DFT results

| crystal | symmetry | method | result |
|---|---|---|---|
| B2 In1 Li3 O6 | P21/c | r2SCAN | electron effective mass m_n* (density of states) 0.62 mₑ; effective density of states at the conduction band edge at 300 K 1.2e+19 cm^-3; spacing of the two lowest CBs 0.95 eV; effective hole mass 6.0 mₑ; m*_DOS,h 9.3 mₑ; effective density of states in the valence band at 300 K 7.2e+20 cm^-3 |
| As2 Ba5 O2 | Fmmm | r2SCAN+rVV10 | electron effective mass m_n* (density of states) 0.33 mₑ; effective density of states at the conduction band edge at 300 K 4.8e+18 cm^-3; spacing of the two lowest CBs 0.22 eV; effective hole mass 0.88 mₑ; m*_DOS,h 2.2 mₑ; effective density of states in the valence band at 300 K 8.3e+19 cm^-3 |
| LiScPdSn | F-43m | r2SCAN | electron effective mass m_n* (density of states) 4.6 mₑ; effective density of states at the conduction band edge at 300 K 2.5e+20 cm^-3; spacing of the two lowest CBs 1.07 eV; effective hole mass 0.37 mₑ; m*_DOS,h 2.0 mₑ; effective density of states in the valence band at 300 K 7.2e+19 cm^-3 |
| Cs1 Ga2 Hg1 I8 | P-3 | r2SCAN+rVV10 | electron effective mass m_n* (density of states) 0.46 mₑ; effective density of states at the conduction band edge at 300 K 7.9e+18 cm^-3; energy of the next same-spin conduction band above the lowest conduction band 1.52 eV; effective hole mass 3.1 mₑ; m*_DOS,h 6.8 mₑ; effective density of states in the valence band at 300 K 4.4e+20 cm^-3 |
| Co1 Cs1 O8 Re2 | C2/m | r2SCAN+U | electron effective mass m_n* (density of states) 3.9 mₑ; effective density of states at the conduction band edge at 300 K 2e+20 cm^-3; energy of the next same-spin conduction band above the lowest conduction band 0.00 eV; E_CBM(opposite spin) − E_CBM 0.05 eV; effective hole mass 4.6 mₑ; m*_DOS,h 3.4 mₑ |
| LaPd2H3 | Cc | r2SCAN | electron effective mass m_n* (density of states) 2.3 mₑ; effective density of states at the conduction band edge at 300 K 8.6e+19 cm^-3; spacing of the two lowest CBs 0.23 eV; effective hole mass 1.2 mₑ; m*_DOS,h 3.1 mₑ; effective density of states in the valence band at 300 K 1.3e+20 cm^-3 |
| cadmium germanium phosphide chalcopyrite | - | r2SCAN | electron effective mass m_n* (density of states) 0.11 mₑ; effective density of states at the conduction band edge at 300 K 8.9e+17 cm^-3; spacing of the two lowest CBs 0.34 eV; effective hole mass 0.34 mₑ; m*_DOS,h 0.35 mₑ; effective density of states in the valence band at 300 K 5.3e+18 cm^-3 |
| CrVS3 | R-3 | r2SCAN | electron effective mass m_n* (density of states) 4.0 mₑ; effective density of states at the conduction band edge at 300 K 2e+20 cm^-3; energy of the next same-spin conduction band above the lowest conduction band 0.15 eV; effective hole mass 2.0 mₑ; m*_DOS,h 5.1 mₑ; effective density of states in the valence band at 300 K 2.9e+20 cm^-3 |
| VS2 (vanadium disulfide) | R3m | r2SCAN+rVV10 | electron effective mass m_n* (density of states) 8.7 mₑ; effective density of states at the conduction band edge at 300 K 6.5e+20 cm^-3; energy of the next same-spin conduction band above the lowest conduction band 0.59 eV; effective hole mass 1.1 mₑ; m*_DOS,h 1.2 mₑ; effective density of states in the valence band at 300 K 3.4e+19 cm^-3 |
| C13H18ClNO2 | P-1 | r2SCAN+rVV10 | electron effective mass m_n* (density of states) 6.5 mₑ; effective density of states at the conduction band edge at 300 K 4.1e+20 cm^-3; spacing of the two lowest CBs 0.05 eV; effective hole mass 7.0 mₑ; m*_DOS,h 9.3 mₑ; effective density of states in the valence band at 300 K 7.2e+20 cm^-3 |
| C4H16N2O10 | P-1 | r2SCAN+rVV10 | electron effective mass m_n* (density of states) 4.7 mₑ; effective density of states at the conduction band edge at 300 K 2.5e+20 cm^-3; spacing of the two lowest CBs 0.07 eV; effective hole mass 33 mₑ; m*_DOS,h 17 mₑ; effective density of states in the valence band at 300 K 1.8e+21 cm^-3 |
| Ag3 F6 I2 U1 | C2/m | r2SCAN+U | electron effective mass m_n* (density of states) 43 mₑ; effective density of states at the conduction band edge at 300 K 7.1e+21 cm^-3; energy of the next same-spin conduction band above the lowest conduction band 0.00 eV; E_CBM(opposite spin) − E_CBM 0.06 eV; effective hole mass 1.3 mₑ; m*_DOS,h 2.0 mₑ |
| 12R-lead iodide | R-3m | r2SCAN+rVV10 | electron effective mass m_n* (density of states) 0.49 mₑ; effective density of states at the conduction band edge at 300 K 8.7e+18 cm^-3; spacing of the two lowest CBs 0.01 eV; effective hole mass 1.1 mₑ; m*_DOS,h 1.1 mₑ; effective density of states in the valence band at 300 K 2.7e+19 cm^-3 |
| C16H22N2O4S | P1 | r2SCAN+rVV10 | electron effective mass m_n* (density of states) 2.5 mₑ; effective density of states at the conduction band edge at 300 K 9.9e+19 cm^-3; spacing of the two lowest CBs 1.62 eV; effective hole mass 2.1 mₑ; m*_DOS,h 3.1 mₑ; effective density of states in the valence band at 300 K 1.4e+20 cm^-3 |
| Ca4Bi2O | I4/mmm | r2SCAN+rVV10 | electron effective mass m_n* (density of states) 0.32 mₑ; effective density of states at the conduction band edge at 300 K 4.6e+18 cm^-3; spacing of the two lowest CBs 0.38 eV; effective hole mass 0.36 mₑ; m*_DOS,h 0.68 mₑ; effective density of states in the valence band at 300 K 1.4e+19 cm^-3 |
| C16H11NOS2 | P-1 | r2SCAN+rVV10 | electron effective mass m_n* (density of states) 12 mₑ; effective density of states at the conduction band edge at 300 K 1.1e+21 cm^-3; spacing of the two lowest CBs 0.04 eV; effective hole mass 6.7 mₑ; m*_DOS,h 6.1 mₑ; effective density of states in the valence band at 300 K 3.8e+20 cm^-3 |
| V(SO4)F | P-1 | r2SCAN+U | electron effective mass m_n* (density of states) 3.8 mₑ; effective density of states at the conduction band edge at 300 K 1.8e+20 cm^-3; energy of the next same-spin conduction band above the lowest conduction band 0.20 eV; E_CBM(opposite spin) − E_CBM 1.27 eV; effective hole mass 3.5 mₑ; m*_DOS,h 2.5 mₑ |
| Cl2 Cs2 H6 O6 Te1 | P21/c | r2SCAN | electron effective mass m_n* (density of states) 0.87 mₑ; effective density of states at the conduction band edge at 300 K 2e+19 cm^-3; spacing of the two lowest CBs 0.33 eV; effective hole mass 14 mₑ; m*_DOS,h 14 mₑ; effective density of states in the valence band at 300 K 1.3e+21 cm^-3 |
| Ca2 N4 Ta1 Y1 | P2/m | r2SCAN | electron effective mass m_n* (density of states) 0.38 mₑ; effective density of states at the conduction band edge at 300 K 5.9e+18 cm^-3; spacing of the two lowest CBs 2.43 eV; effective hole mass 0.50 mₑ; m*_DOS,h 0.52 mₑ; effective density of states in the valence band at 300 K 9.4e+18 cm^-3 |
| Rb2PbSnO4 | Pmn21 | r2SCAN | electron effective mass m_n* (density of states) 1.3 mₑ; effective density of states at the conduction band edge at 300 K 3.7e+19 cm^-3; spacing of the two lowest CBs 0.00 eV; effective hole mass 1.0 mₑ; m*_DOS,h 8.9 mₑ; effective density of states in the valence band at 300 K 6.7e+20 cm^-3 |
| Bi1 F8 Tl5 | R-3m | r2SCAN | electron effective mass m_n* (density of states) 3.7 mₑ; effective density of states at the conduction band edge at 300 K 1.8e+20 cm^-3; spacing of the two lowest CBs 0.00 eV; effective hole mass 2.0 mₑ; m*_DOS,h 2.0 mₑ; effective density of states in the valence band at 300 K 7.1e+19 cm^-3 |
| O8 P2 U1 | C2/m | r2SCAN+rVV10 | electron effective mass m_n* (density of states) 37 mₑ; effective density of states at the conduction band edge at 300 K 5.6e+21 cm^-3; spacing of the two lowest CBs 0.01 eV; effective hole mass 20 mₑ; in-plane hole mass 21 mₑ; m*_DOS,h 17 mₑ |
| Cl4 Cs2 Ge1 I2 | I4/mmm | r2SCAN+rVV10 | electron effective mass m_n* (density of states) 0.45 mₑ; effective density of states at the conduction band edge at 300 K 7.5e+18 cm^-3; spacing of the two lowest CBs 4.31 eV; effective hole mass 1.4 mₑ; m*_DOS,h 3.1 mₑ; effective density of states in the valence band at 300 K 1.4e+20 cm^-3 |
| Ag1 Bi2 O6 V1 | R3 | r2SCAN | electron effective mass m_n* (density of states) 6.5 mₑ; effective density of states at the conduction band edge at 300 K 4.2e+20 cm^-3; spacing of the two lowest CBs 0.14 eV; effective hole mass 2.0 mₑ; m*_DOS,h 7.7 mₑ; effective density of states in the valence band at 300 K 5.4e+20 cm^-3 |
| KGeH3 (potassium germyl) | Pnma | r2SCAN | electron effective mass m_n* (density of states) 1.1 mₑ; effective density of states at the conduction band edge at 300 K 2.8e+19 cm^-3; spacing of the two lowest CBs 0.02 eV; effective hole mass 2.1 mₑ; m*_DOS,h 4.2 mₑ; effective density of states in the valence band at 300 K 2.2e+20 cm^-3 |
| ordered Cd0.5Zn0.5GeP2 | I-4 | r2SCAN | electron effective mass m_n* (density of states) 0.43 mₑ; effective density of states at the conduction band edge at 300 K 7.2e+18 cm^-3; spacing of the two lowest CBs 0.30 eV; effective hole mass 0.46 mₑ; m*_DOS,h 0.75 mₑ; effective density of states in the valence band at 300 K 1.6e+19 cm^-3 |
| C20H36BrCuN4 | I-4m2 | r2SCAN+rVV10 | electron effective mass m_n* (density of states) 5.8 mₑ; effective density of states at the conduction band edge at 300 K 3.5e+20 cm^-3; spacing of the two lowest CBs 0.00 eV; m*_DOS,h 14 mₑ; effective density of states in the valence band at 300 K 1.3e+21 cm^-3; ΔE(VB1–VB2) 0.04 eV |
| As1 F2 Rb5 S4 | Amm2 | r2SCAN+rVV10 | electron effective mass m_n* (density of states) 1.1 mₑ; effective density of states at the conduction band edge at 300 K 2.9e+19 cm^-3; spacing of the two lowest CBs 1.56 eV; effective hole mass 7.3 mₑ; m*_DOS,h 8.3 mₑ; effective density of states in the valence band at 300 K 6e+20 cm^-3 |
| C11H9Cl2N3O5 | P-1 | r2SCAN+rVV10 | electron effective mass m_n* (density of states) 13 mₑ; effective density of states at the conduction band edge at 300 K 1.2e+21 cm^-3; spacing of the two lowest CBs 0.07 eV; m*_DOS,h 17 mₑ; effective density of states in the valence band at 300 K 1.7e+21 cm^-3; ΔE(VB1–VB2) 0.04 eV |
| Am1 Ce1 O6 Ra2 | Fm-3m | r2SCAN | electron effective mass m_n* (density of states) 10 mₑ; effective density of states at the conduction band edge at 300 K 8.5e+20 cm^-3; energy of the next same-spin conduction band above the lowest conduction band 0.00 eV; effective hole mass 9.0 mₑ; m*_DOS,h 9.5 mₑ; effective density of states in the valence band at 300 K 7.3e+20 cm^-3 |
| O8 Sn3 Zn2 | P63mc | r2SCAN | electron effective mass m_n* (density of states) 0.25 mₑ; effective density of states at the conduction band edge at 300 K 3.1e+18 cm^-3; spacing of the two lowest CBs 2.00 eV; effective hole mass 8.7 mₑ; m*_DOS,h 21 mₑ; effective density of states in the valence band at 300 K 2.3e+21 cm^-3 |
| Bi2 Se5 Sr2 | P-3m1 | r2SCAN+rVV10 | electron effective mass m_n* (density of states) 0.33 mₑ; effective density of states at the conduction band edge at 300 K 4.7e+18 cm^-3; spacing of the two lowest CBs 0.07 eV; effective hole mass 0.83 mₑ; m*_DOS,h 0.90 mₑ; effective density of states in the valence band at 300 K 2.2e+19 cm^-3 |